Simulation summary

crystal	symmetry	functional	E_mix (ref. Hf₂Ge and Hf₂Ni, both I4/mcm) [meV/atom]
Hf₄NiGe	I422, tetragonal	MACE-MPA-0 (machine-learned potential)	28.12